DFT results

We ran vdW-DF-cx on MgScAu2Si2 [P-6m2] and found that its calculated band gap is 0.00 eV.